[RPBE] Nb7Co6Au6Hg2Sn7(001) (space group #38): DFT (RPBE) adsorption energy for O* = 2.22 eV, adsorption energy of OOH calculated with the RPBE functional = 4.15 eV, relative adsorption energy Ead(O) − Ead(OOH) at the RPBE level = -1.94 eV
[r2SCAN] LuZrN2 (space group #166): volume = 12.5 Å^3/atom
[r2SCAN+rVV10] Mg3In2Cl8 (space group #186): volume = 27.0 Å^3/atom
[r2SCAN] Ti6Al2N (space group #139) (remark: the magnetic order is undecided): largest atomic magnetic moment = 0.10 μ_B, magnetization = 0.06 T, abs(P(EF)) = 48 %, energy by which FM order is favored over the best competing order = 0.0 meV per magnetic atom
[r2SCAN] CdIn2Se2S2 (space group #216): Eb (hydrogenic donor) = 8.1 meV, effective Bohr radius of a hydrogenic donor = 64.1 Å, ε_static (point-charge screening) = 13.8
[r2SCAN] ScNi3 (space group P-4m2), (201) surface: specific surface energy = 2.16 J m-2
[HSE06] LuBiS3 (space group Pnma): calculated energy band gap = 2.67 eV
[r2SCAN, against HSE06's band edges] beta-HfB2O5, N_{O} defect: EC − ED = 5.14 eV, acceptor ionization energy = 2.85 eV, depth of the deepest N level = 2.85 eV
[r2SCAN+rVV10] Rb2Ni9In2Sn5 (space group P-3m1): calculated energy band gap = 0.00 eV
[r2SCAN] MgZn2BeTe4 (space group #7): G = 23 GPa, elastic modulus = 60 GPa
[r2SCAN] dialuminium titanium pentaoxide (Al2TiO5) (space group #2): crystallographic density Dx = 4.05 g/cc, ΔE vs. competing phases = 16 meV per atom, atomization energy per atom = 6.56 eV per atom; vs experiment: Al2TiO5 (Cmcm): density 3.73 g/cm³ (theoretical (X-ray) density)
[r2SCAN] CuAl (space group Pm-3m), (110) surface: specific surface energy = 0.83 J m-2
[r2SCAN] Zn3Sc3N5 (space group P63/mmc): volume = 11.4 Å^3/atom
[HSE06+D3] LiCdInS3 (space group C2/m): magnetization M = 0.00 μB per atom
[HSE06 with spin-orbit coupling] Sr4Sb2O (space group #62): minimum direct gap minus fundamental gap from HSE06 with spin-orbit coupling = 0.00 eV, Eg(HSE06) − Eg(HSE06+SOC) = 0.14 eV
[r2SCAN+rVV10] CoTe3 (space group Pnnm), (100) surface, no spin: electron work function = 4.67 eV
[r2SCAN] Bi3GeVMoO12 (space group P1), temperature: 800, phases: crystal: mean atomic volume of the crystalline phase from first-principles MD at 800 K = 13.86 Å^3/atom
[r2SCAN] aluminum orthotantalate (AlTaO4) (space group #152), (01-12) face: specific surface energy = 0.93 J m-2
[r2SCAN] Hf5TaPd8 (space group #123): volume = 17.3 Å^3/atom
[r2SCAN+rVV10] Ti7C4Bi3 (space group #71) (remark: the magnetic order is undecided): magnetization M = 0.07 μB per atom
[r2SCAN] Mn2Ga9(201) (space group #14) (remark: perhaps lowered by a distortion): specific surface energy = 0.83 J m-2
[r2SCAN] TlCuZn14S16 (space group P-4m2), (100) surface (remark: may be polar): specific surface energy = 0.56 J m-2
[r2SCAN+U] Ti2TaO6 (space group #12): relative mass loss Δm/m0 for the first O2 release step = 1.4 %
[r2SCAN] Zr4Ta9C11 (space group #1): G = 173 GPa, elastic modulus = 420 GPa